PBEsol+DMFT predicts that a (11-20)-oriented film of SrPdSb (~9 Å thick, indexed on the ordered crystal's axes, outermost Sb replaced by P) has a largest long-lived d-shell local moment in the paramagnetic state of 0.037 μB, a highest instantaneous on-site magnetic moment of the d electrons of 0.639 μB and a m*/m_band of 1.014. PBEsol+DMFT gives NbNi2Al5 [I4/mmm] a largest long-lived d-shell local moment in the paramagnetic state of 0.077 μB, a highest instantaneous on-site magnetic moment of the d electrons of 1.692 μB and a m*/m_band of 1.085. PBEsol+DMFT gives the Nb_{Al} defect in cubic TaCo2Al [Fm-3m] (sublattice concentration 1/8) a largest long-lived d-shell local moment in the paramagnetic state of 0.665 μB and a highest instantaneous on-site magnetic moment of the d electrons of 1.743 μB. PBEsol+DMFT predicts that Ti substituting for In in In2S3 [R-3c] (1 in 16) has a largest long-lived d-shell local moment in the paramagnetic state of 0.905 μB and a highest instantaneous on-site magnetic moment of the d electrons of 1.502 μB. PBEsol+DMFT gives hexagonal V3S4 [P6_3/m] a largest long-lived d-shell local moment in the paramagnetic state of 0.406 μB and a highest instantaneous on-site magnetic moment of the d electrons of 1.868 μB. PBEsol+DMFT gives the β-TiCu4(001) surface (6.4 Å thick film) a largest long-lived d-shell local moment in the paramagnetic state of 0.231 μB, a highest instantaneous on-site magnetic moment of the d electrons of 1.698 μB and a m*/m_band of 1.162. PBEsol+DMFT predicts that the monoclinic NaFeGe2O6(110) surface [C2/c] (13.1 Å thick film) (remark: not the ground state) has a largest long-lived d-shell local moment in the paramagnetic state of 4.729 μB and a highest instantaneous on-site magnetic moment of the d electrons of 4.754 μB. PBEsol+DMFT predicts that CoAl11 [P-3m1] has a largest long-lived d-shell local moment in the paramagnetic state of 0.337 μB and a highest instantaneous on-site magnetic moment of the d electrons of 1.381 μB.